When Ga0.5In0.5As (alloy) is measured, the band gap is 0.8 eV (polycrystal, 100 K, direct, n = 5e16 to 2.5e18 cm-3, photoconductivity). HSEsol predicts that CuPt-ordered InGaAs2 in R3m (+4.5% biaxial strain in the (0001) plane) (remark: doubtful: the step to a band edge, which was taken from another method's bands, may not hold here) has a computed band gap of 0.3 eV.
PW91 gives potassium arsenite in No. 57 (under biaxial strain of -1% in the (100) plane) a computed band gap of 3.6 eV.
WC predicts that TiSn$_2$PtSe$_8$ in No. 12 (same cell size and shape as ZrSn$_2$PtSe$_8$) has a computed band gap of 0.0 eV.
PW91 predicts that Mg2SeSO2 in R3m has a computed band gap of 0.0 eV.